DFT results

1. plasma-free (thermal) ALD of Mo on Mo(321) (pulse order: CpMo(CO)2(π-allyl), O2, H2), doses: 10 Pa for 2 s then 100 Pa for 10 s then 100 Pa for 10 s, with 5 s purges: a mean-field microkinetic model on rev-vdW-DF2 (worse than guessing on published processes) (remark: this model missed its lab check; every site acts as a step edge in the model; the precursor already loosens a ligand as it lands; the model has no sink for the precursor's carbon, so any that stays limits growth; saturation is unsure, as dense layers rebuild the surface; rests on which adsorbates are assumed to crowd each other; the precursor may go on decomposing, so the real window may end far lower; the film may be impure) lowest temperature of the ALD window (scanned from 50 to 400 °C) 300 °C
2. three-step thermal ALD of Rh on the Rh(111) surface with sequential [RhCl(PF3)2]2, O2 and H2 exposures, doses: 10 Pa for 2 s then 100 Pa for 10 s then 100 Pa for 10 s, with 5 s purges: a mean-field microkinetic model on optB88-vdW//rev-vdW-DF2 (worse than guessing on published processes) (remark: this model missed its lab check; near this end, the cycles swing, perhaps falsely, and their mean is taken) lowest temperature of the ALD window (scanned from 50 to 400 °C) 100 °C
3. Ru thermal ALD on the Ru(0001) surface with Ru(acac)3 as the precursor and N2O as the co-reactant, doses: 10 Pa for 2 s then 100 Pa for 10 s, with 5 s purges, acac: acetylacetonate: a mean-field microkinetic model on r2SCAN+rVV10//rev-vdW-DF2 (worse than guessing on published processes) (remark: this model missed its lab check; the model has no sink for the precursor's carbon, so any that stays limits growth) lowest temperature of the ALD window (scanned from 50 to 400 °C) 325 °C
4. thermal AB-cycle ALD of WSi2 (A = WCl6, B = Si3H8) on Si-terminated tetragonal WSi2(112), doses: 10 Pa for 2 s then 100 Pa for 10 s, with 5 s purges: a mean-field microkinetic model on rev-vdW-DF2 (worse than guessing on published processes) (remark: this model missed its lab check; some by-products' volatility is assumed; whether it grows is reversed if a metal atom can join or leave the film with one halogen; saturation is unsure, as dense layers rebuild the surface; rests on which adsorbates are assumed to crowd each other; the precursor may go on decomposing, so the real window may end far lower; the film may be impure; by-products leave only because the model's crowding weakens their binding; a dose's limit may be the assumed depth at some temperatures) lowest temperature of the ALD window (scanned from 50 to 400 °C) 300 °C, highest temperature of the ALD window (scanned from 50 to 400 °C) 400 °C
5. thermally activated ALD of Ir on the (111) face of iridium by dosing Ir(MeCp)(1,3-cyclohexadiene), then O2 and finally CH3OH in each cycle, doses: 10 Pa for 2 s then 100 Pa for 10 s then 100 Pa for 10 s, with 5 s purges, chd: 1,3-cyclohexadiene: a mean-field microkinetic model on rev-vdW-DF2 (worse than guessing on published processes) (remark: this model missed its lab check; the model has no sink for the precursor's carbon, so any that stays limits growth; rests on which adsorbates are assumed to crowd each other; the precursor may go on decomposing, so the real window may end far lower; the film may be impure) lowest temperature of the ALD window (scanned from 50 to 400 °C) 250 °C
6. thermal ALD of RhAl on Al/Rh-terminated RhAl(110) from Rh(C2H4)2Cp, then Al(N(CH3)2)3, then H2, doses: 10 Pa for 2 s then 100 Pa for 10 s then 100 Pa for 10 s, with 5 s purges: a mean-field microkinetic model on rev-vdW-DF2 (worse than guessing on published processes) (remark: this model missed its lab check; the model has no sink for the precursor's carbon, so any that stays limits growth; the precursor may go on decomposing, so the real window may end far lower; the film may be impure; by-products leave only because the model's crowding weakens their binding) lowest temperature of the ALD window (scanned from 50 to 400 °C) 275 °C
7. CoSi2 deposition by thermal ALD with successive exposures of silicon-terminated CoSi2(111) to Co[MeC(NMe)2]2, SiH4 and H2, doses: 10 Pa for 2 s then 100 Pa for 10 s then 100 Pa for 10 s, with 5 s purges, Me-amd: N,N'-dimethylacetamidinate: a mean-field microkinetic model on rev-vdW-DF2 (worse than guessing on published processes) (remark: this model missed its lab check; growth from the precursor alone may be false; the precursor already loosens a ligand as it lands; the model has no sink for the precursor's carbon, so any that stays limits growth; rests on which adsorbates are assumed to crowd each other; the precursor may go on decomposing, so the real window may end far lower; the film may be impure; a dose's limit may be the assumed depth at some temperatures) lowest temperature of the ALD window (scanned from 50 to 400 °C) 275 °C
8. thermal NiSi2 ALD (first pulse: Cp2Ni, second pulse: Si2H6, substrate: Si-terminated NiSi2(111)), doses: 10 Pa for 2 s then 100 Pa for 10 s, with 5 s purges: a mean-field microkinetic model on optB88-vdW//rev-vdW-DF2 (worse than guessing on published processes) (remark: this model missed its lab check; growth from the precursor alone may be false; the model has no sink for the precursor's carbon, so any that stays limits growth) lowest temperature of the ALD window (scanned from 50 to 400 °C) 175 °C
9. thermal ALD of MoSi2 on Si-terminated hexagonal MoSi2(10-11) from MoF6, then SiH3Cl, doses: 10 Pa for 2 s then 100 Pa for 10 s, with 5 s purges: a mean-field microkinetic model on optB88-vdW//rev-vdW-DF2 (worse than guessing on published processes) (remark: this model missed its lab check; some by-products' volatility is assumed; saturation is unsure, as dense layers rebuild the surface; a dose's limit may be the assumed depth at some temperatures) lowest temperature of the ALD window (scanned from 50 to 400 °C) 325 °C, highest temperature of the ALD window (scanned from 50 to 400 °C) 400 °C